Simulation summary

## dehydrated amorphous SiO$_{2}$ with strained, exposed Si sites and 1.4 free OH/nm², F atom (in C4F6; bonded to C; F-C 1.36 Å; one of 4 alike) of reacted hexafluorobutadiene (inserted into a surface Si-O bond), coverage 0.69 × 10¹⁴ cm⁻²
r2SCAN ΔSCF on r2SCAN+rVV10 geometries results
remark: its lab check passed, but had no case like this; one small patch, and a learned potential made the glass; the surface is metastable, as it has a lower form; other products may be lower
core-level F 1s binding energy (from the vacuum level of the adsorbate-free surface, calibrated to one measured line): 693.16 eV

## Ru(0001) with 1 ML of H in fcc sites, F atom (bonded to 3 Ru of the surface; accepting an H bond from F) of reacted F2 (split into HF (with H from the slab, with no bond to the surface) and F (on Ru)), coverage 0.99 × 10¹⁴ cm⁻²
PBEsol ΔSCF on r2SCAN+rVV10 geometries results
remark: its lab check passed, but had no case like this; other products may be lower
core-level F 1s binding energy (from the Fermi level, calibrated to one measured line): 683.31 eV

## AlN(0001) with 0.75 ML NH$_{2}$ and 0.25 ML NH$_{3}$ together capping every top Al atom, F atom (in CHF2; bonded to C; accepting 2 H bonds from N; one of 2 alike) of reacted CF2 (turned into CHF2 (with H from the slab, on N)), coverage 1.00 × 10¹⁴ cm⁻²
HSE06 ΔSCF on r2SCAN+rVV10 geometries results
remark: its lab check passed, but had no case like this; the slab has an unscreened polarization field; the slab's own field lowers the top's lines by roughly 0.55 eV against the substrate's; other products may be lower
core-level F 1s binding energy (from the vacuum level of the adsorbate-free surface, calibrated to one measured line): 690.32 eV

## amorphous Al$_{2}$O$_{3}$ with a surface fluorine density of 7.2 nm⁻², surface F atom (bonded to Al; 1.0 Å above the adsorbate-free surface's top heavy atom) beside intact adsorbed BF3, coverage 0.90 × 10¹⁴ cm⁻²
r2SCAN ΔSCF on r2SCAN+rVV10 geometries results
remark: its lab check passed, but had no case like this; one small patch, and a learned potential made the glass; the surface is metastable, as it has a lower form; a bond of the surface opens
core-level F 1s binding energy (from the vacuum level of the adsorbate-free surface, calibrated to one measured line): 691.23 eV

## bare Mo(110), F atom (bonded to H, and to Mo of the surface) of intact adsorbed HF, coverage 0.89 per nm²
r2SCAN ΔSCF on r2SCAN+rVV10 geometries results
remark: its lab check passed, but had no case like this; at best metastable, as a reacted form is lower
core-level F 1s binding energy (from the Fermi level, calibrated to one measured line): 686.10 eV

## TiN(111), with a full layer of O in the places of the next N, and H on one O in three, F atom (in C4HF5, which has no bond to the surface; bonded to C; F-C 1.32 Å; one of 4 alike) of reacted hexafluorobutadiene (split into C4HF5 (with H from the slab, with no bond to the surface) and HF (with H from the slab, with no bond to the surface)), coverage 1.08 per nm²
RPBE ΔSCF on r2SCAN+rVV10 geometries results
remark: its lab check passed, but had no case like this; an idealized termination; other products may be lower
core-level F 1s binding energy (from the Fermi level, calibrated to one measured line): 687.60 eV

## bare (001) surface of monoclinic HfO$_{2}$, F atom (bonded to 2 Hf of the surface) of reacted WF6 (split into F5OW (with O from the slab, on Hf) and F (on Hf)), coverage 0.95 × 10¹⁴ cm⁻²
HSE06 ΔSCF on r2SCAN+rVV10 geometries results
remark: its lab check passed, but had no case like this; the surface is metastable, as it has a lower form; other products may be lower
core-level F 1s binding energy (from the vacuum level of the adsorbate-free surface, calibrated to one measured line): 690.90 eV

## bare W(110) slab, F atom (bonded to 3 W of the surface) of reacted HF (split into F (on W) and H (on W)), coverage 0.88 × 10¹⁴ cm⁻²
RPBE ΔSCF on r2SCAN+rVV10 geometries results
remark: its lab check passed, but had no case like this; other products may be lower
core-level F 1s binding energy (from the Fermi level, calibrated to one measured line): 684.80 eV